P-3m1 MgCl2(0001) on F-43m ZnS(110) by r2SCAN+rVV10 with HSE06 band edges => VBM of MgCl<sub>2</sub> relative to ZnS -2.19 eV, CBM of MgCl<sub>2</sub> relative to ZnS 1.41 eV
chlorine interstitial at the Sc<sub>3</sub>Si<sub>5</sub>(11-20)/Si(001) interface, 1.12×10¹⁴ atoms/cm² by DFT (r2SCAN) (remark: another sort of site lies lower; a lone dopant may differ; an idealized interface; this method failed its lab check) => impurity energy at the interface relative to the Si interior -3.41 eV, E(solute at interface) − E(solute in bulk Sc<sub>3</sub>Si<sub>5</sub>) -1.54 eV, partitioning energy (bulk Sc<sub>3</sub>Si<sub>5</sub> minus bulk Si) -1.87 eV, change in electron barrier height upon doping 0.06 eV
Y contact to GaAs (110) by DFT (r2SCAN) => interfacial energy γ -3.47 J/m²
CaZn<sub>2</sub>P<sub>2</sub> (0001) (P-3m1) deposited on SiO<sub>2</sub> (001) (P4<sub>1</sub>2<sub>1</sub>2) by r2SCAN+rVV10 with HSE06 band edges => VBM of CaZn<sub>2</sub>P<sub>2</sub> relative to SiO<sub>2</sub> 3.72 eV, CBM of CaZn<sub>2</sub>P<sub>2</sub> relative to SiO<sub>2</sub> -2.34 eV
PtGe (011) (Pnma) on top of Ag (100) (Fm-3m) by r2SCAN+rVV10 => work of separation 1.83 J/m², shortest interatomic distance across the interface 2.47 Å, contact potential difference Φ(PtGe) − Φ(Ag) 0.52 eV
YSe (100) (Fm-3m) on top of PrHg (100) (Pm-3m) by r2SCAN+rVV10 => work of separation 1.21 J/m², shortest interatomic distance across the interface 2.95 Å, contact potential difference Φ(YSe) − Φ(PrHg) -0.40 eV
Sr<sub>2</sub>Nb<sub>2</sub>O<sub>7</sub> (010) (Cmc2<sub>1</sub>) deposited on SnF<sub>4</sub> (001) (I4/mmm) by r2SCAN+rVV10 with HSE06 band edges => VBM of Sr<sub>2</sub>Nb<sub>2</sub>O<sub>7</sub> relative to SnF<sub>4</sub> 4.80 eV, CBM of Sr<sub>2</sub>Nb<sub>2</sub>O<sub>7</sub> relative to SnF<sub>4</sub> 3.31 eV
AuCu<sub>3</sub> contact to AlGaN<sub>2</sub> (0001) by DFT (r2SCAN) => interfacial energy γ 1.42 J/m²
P-6m2 ZrTe(10-10) on Pbcn Rh2S3(100) by r2SCAN+rVV10 (remark: this method failed a lab check: work of separation) => work of separation 0.44 J/m²
Pt<sub>2</sub>Si contact to 4H-SiC (0001) by r2SCAN with HSE06 band edges (remark: this method failed its lab check) => n-type Schottky barrier 1.71 eV, p-type Schottky barrier 1.42 eV [expt.: Pt2Si on SiC (α): Schottky barrier for electrons = 1.26 eV (n-type, polycrystalline silicide contact)]
W (110) (Pm-3n) on top of Bi<sub>4</sub>Ge<sub>3</sub>O<sub>12</sub> (110) (I-43d) by r2SCAN+rVV10 => shortest interatomic distance across the interface 1.77 Å, interface dipole 0.66 eV
a-HfO<sub>2</sub>–Sb<sub>3</sub>La interface by r2SCAN with HSE06 band edges (remark: a learned potential made the glass; doubtful) => p-type Schottky barrier 4.118 eV